DFT results

| formula | symmetry | case | functional | remark | classical electron trapping barrier from configuration-coordinate potential energy curves, defect charge -1 before capture [eV] | activation barrier for capture of an electron at charge -1, Marcus model [eV] |
|---|---|---|---|---|---|---|
| monoclinic HfO$_{2}$ | P2$_{1}$/c | Ca$_\text{Hf}$-V$_\text{O}$, on the O site with 3 Hf neighbours at a mean 2.08 Å, net spin 1 μB at charge -1 and 0 μB at charge -2, in a metastable form at charge -2 | DD-r2SCAN | such barriers missed their lab check, and real ones can be far lower | 0.01 | 0.01 |